## monoclinic AgGdPbTe3 [P21/m, #11]
r2SCAN+rVV10 results
calculated electronic band gap: 1.2 eV

## tetragonal BeZn3Se4 [I-42m, #121]
GW (G₀W₀@r2SCAN) results
calculated electronic band gap: 3.4 eV

## Nb5S2 [C2/c]
DFT-r2SCAN results
calculated electronic band gap: 0.0 eV

## monoclinic C11H9BrN4S [Pc, #7]
DFT-HSE06 results
calculated electronic band gap: 3.3 eV

## tetragonal Rh4Sc3Ge [P4/mmm, #123]
DFT-r2SCAN results
calculated electronic band gap: 0.0 eV

## rhombohedral In10Ca7 [R-3m, #166]
DFT-r2SCAN results
calculated electronic band gap: 0.0 eV

## monoclinic CeNa2Rb2O4 [C2/m, #12]
DFT-r2SCAN results
calculated electronic band gap: 2.6 eV

## Na4Au2SbAs [Amm2]
DFT-r2SCAN results
calculated electronic band gap: 0.6 eV

## orthorhombic Ga2ZnAu3 [Pmmn, #59]
DFT-r2SCAN results
calculated electronic band gap: 0.0 eV

## hexagonal CrTlLiO4 [P63, #173]
DFT-HSE06 results
calculated electronic band gap: 3.7 eV

## C8H10N2O4 [P-1]
DFT-HSE06 results
calculated electronic band gap: 4.4 eV

## Mg3SeS2 [Immm]
GW (G₀W₀@r2SCAN) results
calculated electronic band gap: 4.2 eV